Compound & Space group & Case & Theory & Remark & Result \\
\hline
calcium vacancy defect on the Ca-terminated (111) surface of Al$_2$Ca (Strukturbericht C15) & - & lowest-energy surface reconstruction found within the (1×1) cell & DFT-r2SCAN & not checked against measurements; this form of the face wouldn't be stable in equilibrium & E$_f$^eff at 300 °C (relative to stoichiometric bulk) 0.02 eV \\
fluorinated α-Al2O3(0001), with 10.2 F per nm² & - & reaction Al* + 3 F* + 3 SiCl4(g) → Al vacancy + AlCl3(g) + 3 SiFCl3(g) at a top Al atom (originally bonded to 3 F and 3 O), in a rebuilt form of the surface, 1.37 nm² cell & ωB97M-V//r2SCAN+rVV10 & r2SCAN+rVV10 missed its lab check on which materials etch; the starting site has a lower form; the surface has many rebuilt forms, and lower ones may exist & total reaction energy per atom removed 3.67 eV \\
PSG with a cation fraction P/(P + Si) of 1/9 (model Si$_{32}$P$_4$O$_{74}$) & - & one triplet O2 molecule, one cell's permeation bottleneck, inside a 9 Si/1 P/10 O ring, center 1.44 Å from the nearest original glass atom position, tightest contact 2.55 Å from O to O & r2SCAN on r2SCAN+rVV10 geometries & not checked against measurements; the glass is a bond-switching model; the search can miss sites where the gas takes an electron or reacts & permeation barrier (highest point on the lowest-barrier path through the glass, relative to the free gas) 0.98 eV; diffusion barrier (highest point on the lowest-barrier path through the glass, relative to the lowest-energy site) 1.12 eV \\
titanium disilicide & Fddd & helium at an interstitial site, in a 1 bar helium atmosphere, barring compound formation & r2SCAN+rVV10 on rescaled r2SCAN geometries & not checked against measurements & log10 of the helium solubility (atoms per host atom) at 100 °C -60.3; log10 of the helium solubility (atoms per host atom) at 400 °C -36.0; log10 of the helium solubility (atoms per host atom) at 800 °C -24.8 \\
TMA/Au(111) (clean surface) & - & not dissociated, surface concentration 0.86E14 cm-2 & r2SCAN+rVV10 & the real surface's reconstruction is left out & shortest bond from adsorbate Al to surface Au 2.63 angstrom; shortest bond from adsorbate C to surface Au 2.23 angstrom; largest change in Al-C bond length on adsorption 0.318 angstrom \\
AlMe2Cl adsorbed on bare wurtzite ZnO(10-10) & - & not dissociated, surface concentration 0.75E14 cm-2 & HSE06-D3//r2SCAN+rVV10 & not checked against measurements; counts from the monomer, though the vapour can be largely dimers; at best metastable, as a reacted form is lower in r2SCAN+rVV10 & E$_{slab}$+ads − E$_{slab}$ − E$_{ads}$,free -2.99 eV \\
gas-phase reaction MoOCl4 → MoOCl3 + Cl & - & - & r2SCAN-D4//PBE0-D3(BJ) & - & bond-breaking enthalpy at 298 K 229.9 kJ/mol \\
gaseous ZrCl2(NEt2) & - & name: dichloro(diethylamido)zirconium & ωB97X-D3(BJ) & - & maximum Hirshfeld N$_α$ − N$_β$ on one Cl atom 0.02; diethylamido ligand spin population (Hirshfeld) 0.02 \\